InGaZnO4 (R3m) with La on 25% of the Zn sites (3.1×10²¹ cm⁻³), crystal with Ga and Zn in separate layers, periodic array of neutral dopants, at the undoped r2SCAN lattice, no spin-orbit coupling by TASK on r²SCAN geometries (remark: not checked against measurements) → Fermi level relative to the conduction band minimum 1.804 eV
Sb-doped Si (Fd-3m, 3.9×10²⁰ cm⁻³, 0.781 at.% substitutional Sb), periodic array of neutral dopants, at the undoped r2SCAN lattice, no spin-orbit coupling by LAK on r²SCAN geometries (remark: not checked against measurements) → Fermi energy measured from the bottom of the conduction band in the dopant-free host with as many added electrons and a uniform neutralizing background 0.158 eV